* CuCr₄AlSe₈ (F-43m), +2% strain applied along the [110] axis: mBJ maximum local spin moment 2.856 μB
* NiMnSb₂O₈ (Cmmm): DFT (LDA) maximum local spin moment 2.599 μB
* RuCuF₆ (P-31c), lattice parameters set to RuAgF₆ values: DFT (r2SCAN) maximum local spin moment 1.660 μB
* Ba2UCoS6 (Fm-3m): r²SCAN+SOC maximum local spin moment 1.182 μB, maximum absolute m_orb over all atomic sites 0.511 μB